Computed values

1. S5 Se1 W3 (Cm): HSE06+D3 E_f -0.9 eV/atom
2. Hf1 N3 Zr2 (P-3m1): r2SCAN meta-GGA E_f -1.9 eV/atom
3. H4 Li2 O6 Te1 (P1): r2SCAN+D4 E_f -1.4 eV/atom
4. Ga1 In1 Mg1 S4 (P4122): r2SCAN+rVV10 E_f -1.0 eV/atom
5. Cl1 Cu2 O4 Ta1 (P-1): r2SCAN+U+rVV10 E_f -1.8 eV/atom
6. Nb8 O24 Sn3 Sr1 (P1): r2SCAN meta-GGA E_f -2.7 eV/atom
7. In2 Pt1 Y1 (Cmcm): r2SCAN meta-GGA E_f -0.9 eV/atom
8. InSiO3 (C2/c): r2SCAN meta-GGA E_f -2.3 eV/atom
9. Cu1 Ga1 In1 O4 (P2/m): HSE06 hybrid DFT E_f -1.5 eV/atom
10. BeSc2CO2 (P63mc): r2SCAN meta-GGA E_f -2.3 eV/atom
11. B13 C4 N13 (Cc): r2SCAN+rVV10 E_f -1.2 eV/atom
12. LaPt (P63/mmc): r2SCAN meta-GGA E_f -1.2 eV/atom; vs experiment: LaPt (Cmcm): formation enthalpy -199 kJ/mol, or -1.03 eV/atom (298 K, high temperature calorimetry)
13. Cu3 I1 Sn4 (C2/m): r2SCAN+rVV10 E_f 0.0 eV/atom
14. Mo4 Re3 Si24 W5 (C2/m): r2SCAN meta-GGA E_f -0.4 eV/atom
15. Fr1 P2 Ru2 (Amm2): r2SCAN meta-GGA E_f -0.7 eV/atom
16. F48 In8 La1 Sc7 (R-3): DFT (PBEsol) E_f -3.2 eV/atom
17. As1 I2 Mg2 Rb1 (P-4m2): r2SCAN+rVV10 E_f -1.1 eV/atom
18. Nd2 O5 Sr2 (Cmcm): r2SCAN meta-GGA E_f -3.3 eV/atom
19. C3 Nb1 W2 (P-62m): r2SCAN meta-GGA E_f -0.2 eV/atom
20. Ba2 Cr4 K1 P4 (I4mm): r2SCAN+rVV10 E_f -0.7 eV/atom
21. ramsdellite TiO2 (Pnma): HSE06 hybrid DFT E_f -3.1 eV/atom; vs experiment: TiO2 (phase not stated): formation enthalpy -226 kcal/mol (298 K)
22. Ga2SbP (I-42d): HSE06 hybrid DFT E_f -0.3 eV/atom
23. Br1 Cd1 Li1 Te1 (Pmn21): r2SCAN meta-GGA E_f -1.1 eV/atom
24. B3 C26 N3 (R3m): r2SCAN+D4 E_f -0.1 eV/atom